Simulation summary

With r2SCAN+rVV10, we obtain for the ligand transfer F* + Al(C2H5)3 → C2H5* + AlF(C2H5)2, which hands C2H5 to a top La atom (originally bonded to 9 F) on LaF3(0001) surface (simulation cell with a 1.33 nm² cross-section parallel to the surface) a carbon-lanthanum distance in the product between the atoms that were meant to bond of 3.60 Å.